We ran HSE12 on trigonal In₃NAsSb (P3m1) (-1% uniaxial strain along [1-100]) and found that its DOS near EF (about ±0.2 eV) is 0.119 states/eV per atom. When monoclinic TaZrSi₂ (P2₁/m) is calculated with MS-PBEl, the DOS near EF (about ±0.2 eV) is 0.431 states/eV per atom. When Hf2Al (I4/mmm) is calculated with HISS+SOC, the DOS near EF (about ±0.2 eV) is 0.297 states/eV per atom and the average Fermi velocity is 7.652 10⁵ m/s. We ran DFT (PBEsol) on monoclinic MoZr₅ (C2/m) (+2.4% biaxial strain in the (001) plane) and found that its DOS near EF (about ±0.2 eV) is 1.367 states/eV per atom, its energy relative to the unstrained structure is 11.91 meV per atom and its ⟨σ∥⟩ (tension positive) is 3.573 GPa. We ran r2SCAN meta-GGA on BaHfRuAs2 (I-4m2) (on the lattice of BaTaRuAs2) and found that its DOS near EF (about ±0.2 eV) is 0.488 states/eV per atom, its direction-averaged ωp is 3.492 eV, its ab-plane unscreened plasma frequency is 4.108 eV, its intraband plasma energy for polarisation parallel to the c axis is 1.682 eV, its directionally averaged resistivity–mean free path product is 20.04 10⁻¹⁶ Ω m² and its resistivity–mean free path product in the basal plane is 14.57 10⁻¹⁶ Ω m². When rhombohedral Zn₂PdBa (R-3m) (+2.4% biaxial strain in the (0001) plane) is calculated with OFR2, the DOS near EF (about ±0.2 eV) is 0.556 states/eV per atom, the average Fermi velocity is 5.184 10⁵ m/s, the energy relative to the unstrained structure is 12.27 meV per atom and the ⟨σ∥⟩ (tension positive) is 3.420 GPa. When tetragonal AgNi₃Ru₂ (P4/mmm) (on the lattice of Fe2Ni3Ag) is calculated with MS1, the DOS near EF (about ±0.2 eV) is 0.986 states/eV per atom. We ran optB86b-vdW on tetragonal RuV₂ (P4/mmm) and found that its DOS near EF (about ±0.2 eV) is 0.911 states/eV per atom. We ran r2SCAN+SOC on hexagonal Ta₃N (P-6m2) and found that its DOS near EF (about ±0.2 eV) is 0.772 states/eV per atom and its average Fermi velocity is 3.549 10⁵ m/s. We ran WC on trigonal Mo₂WTa₂C₅ (P3m1) and found that its DOS near EF (about ±0.2 eV) is 0.430 states/eV per atom. We ran r2SCAN meta-GGA on hexagonal Cu₂BaSi (P6₃/mmc) and found that its DOS near EF (about ±0.2 eV) is 0.381 states/eV per atom. When SrCuGe (P63/mmc) (+1.6% biaxial strain in the (11-20) plane) is calculated with BEEF-vdW, the DOS near EF (about ±0.2 eV) is 0.806 states/eV per atom, the energy relative to the unstrained structure is 2.797 meV per atom and the ⟨σ∥⟩ (tension positive) is 1.258 GPa.